Computed values

DD-RSH-CAM predicts that a sodium-for-zirconium substitution (Na_Zr) in t-ZrO₂ has a nearest-neighbour Na–O distance, charge state +3 of 2.19 angstrom, a sodium displacement from the lattice site in the +3 charge state of 0.31 angstrom, a nearest-neighbour Na–O distance, charge state +2 of 2.20 angstrom, a sodium displacement from the lattice site in the +2 charge state of 0.38 angstrom, a nearest-neighbour Na–O distance, charge state -1 of 2.25 angstrom and a sodium displacement from the lattice site in the -1 charge state of 0.09 angstrom.
DD-RSH-CAM predicts that Na on Nb's site in ferroelectric LiNbO3 (space group R3c) (remark: this charge state isn't settled) has a nearest-neighbour Na–O distance, charge state +4 of 2.13 angstrom, a sodium displacement from the lattice site in the +4 charge state of 1.17 angstrom, a nearest-neighbour Na–O distance, charge state +3 of 2.09 angstrom, a sodium displacement from the lattice site in the +3 charge state of 0.78 angstrom, a nearest-neighbour Na–O distance, charge state +1 of 2.06 angstrom and a sodium displacement from the lattice site in the +1 charge state of 0.62 angstrom.
DFT (r2SCAN) predicts that sodium at an interstitial site (Naᵢ) in alpha-Ga₂O₃ has a nearest-neighbour Na–O distance, charge state +1 of 2.10 angstrom.
hybrid DFT (HSE06) gives a sodium-for-zirconium substitution (Na_Zr) in HfZrO₄ (space group P2₁) (alloy with ordered site occupancies) (remark: this charge state isn't settled) a nearest-neighbour Na–O distance, charge state +1 of 2.08 angstrom, a sodium displacement from the lattice site in the +1 charge state of 0.33 angstrom, a nearest-neighbour Na–O distance, charge state 0 of 2.07 angstrom, a sodium displacement from the lattice site in the 0 charge state of 0.29 angstrom, a nearest-neighbour Na–O distance, charge state -1 of 2.08 angstrom and a sodium displacement from the lattice site in the -1 charge state of 0.25 angstrom.
DFT (r2SCAN) gives sodium at an interstitial site (Naᵢ) in alpha-quartz SiO₂ (space group P3₂21) a nearest-neighbour Na–O distance, charge state +1 of 2.18 angstrom and a nearest-neighbour Na–O distance, charge state 0 of 2.15 angstrom.
hybrid DFT (HSE06) predicts that interstitial Na in Cu2O (space group Pn-3m) has a nearest-neighbour Na–O distance, charge state +1 of 2.27 angstrom and a nearest-neighbour Na–O distance, charge state 0 of 2.23 angstrom.
hybrid DFT (HSE06) predicts that sodium at an interstitial site (Naᵢ) in MgO (space group Fm3̄m) has a nearest-neighbour Na–O distance, charge state +1 of 1.95 angstrom.
DD-RSH-CAM gives a sodium-for-tantalum substitution (Na_Ta) in LiNbO3-type LiTaO₃ (remark: this charge state isn't settled) a nearest-neighbour Na–O distance, charge state +4 of 2.15 angstrom, a sodium displacement from the lattice site in the +4 charge state of 0.74 angstrom, a nearest-neighbour Na–O distance, charge state +3 of 2.09 angstrom, a sodium displacement from the lattice site in the +3 charge state of 0.76 angstrom, a nearest-neighbour Na–O distance, charge state -1 of 2.08 angstrom and a sodium displacement from the lattice site in the -1 charge state of 0.41 angstrom.
DD-RSH-CAM predicts that sodium at an interstitial site (Naᵢ) in rhombohedral perovskite LaAlO₃ (remark: this charge state isn't settled) has a nearest-neighbour Na–O distance, charge state +1 of 2.02 angstrom and a nearest-neighbour Na–O distance, charge state 0 of 2.03 angstrom.
hybrid DFT (HSE06) predicts that interstitial Na in rutile TiO2 (space group P42/mnm) has a nearest-neighbour Na–O distance, charge state +1 of 1.98 angstrom and a nearest-neighbour Na–O distance, charge state 0 of 1.98 angstrom.
DFT (r2SCAN) predicts that interstitial Na in HfO2 (space group Pca21) (remark: this charge state isn't settled) has a nearest-neighbour Na–O distance, charge state -1 of 2.01 angstrom.
DD-RSH-CAM predicts that a sodium-for-aluminum substitution (Na_Al) in YAG (Y₃Al₅O₁₂) (at the 16a Wyckoff position with 6 O nearest neighbours, average distance 1.92 Å) (remark: this charge state isn't settled) has a nearest-neighbour Na–O distance, charge state +2 of 2.04 angstrom, a sodium displacement from the lattice site in the +2 charge state of 0.58 angstrom, a nearest-neighbour Na–O distance, charge state 0 of 2.09 angstrom, a sodium displacement from the lattice site in the 0 charge state of 0.28 angstrom, a nearest-neighbour Na–O distance, charge state -1 of 2.16 angstrom and a sodium displacement from the lattice site in the -1 charge state of 0.08 angstrom.
hybrid DFT (HSE06) predicts that sodium at an interstitial site (Naᵢ) in hexagonal La₂O₃ (remark: this charge state isn't settled) has a nearest-neighbour Na–O distance, charge state 0 of 2.35 angstrom and a nearest-neighbour Na–O distance, charge state -1 of 2.33 angstrom.
DFT (r2SCAN) gives a sodium-for-tellurium substitution (Na_Te) in paratellurite (TeO₂) (remark: this charge state isn't settled) a nearest-neighbour Na–O distance, charge state +1 of 2.25 angstrom, a sodium displacement from the lattice site in the +1 charge state of 0.29 angstrom, a nearest-neighbour Na–O distance, charge state -1 of 2.23 angstrom, a sodium displacement from the lattice site in the -1 charge state of 0.18 angstrom, a nearest-neighbour Na–O distance, charge state -3 of 2.23 angstrom and a sodium displacement from the lattice site in the -3 charge state of 0.18 angstrom.
DD-RSH-CAM predicts that interstitial Na in Si2ON2 (space group Cmc21) has a nearest-neighbour Na–O distance, charge state +1 of 2.31 angstrom.
DFT (r2SCAN) gives sodium at an interstitial site (Naᵢ) in macedonite (PbTiO₃) a nearest-neighbour Na–O distance, charge state +1 of 2.19 angstrom.